Simulation summary

Formula	Symmetry	System	Functional	Result
trigonal Hf7ZrC3N5	P3m1, No. 156	-	DFT-HSE06	N(E) within ~0.4 eV of EF 0.210 states/eV per atom
tetragonal CaNi4AsP2	P4/mmm, No. 123	S-for-P substitution, 1 in 8	DFT-PBEsol	substitution energy 0.33 eV